Simulation summary

Q: What does M06-SX give for LaYV2O8 [I-4m2]?
A: The calculated minimum direct band gap is 5.235 eV.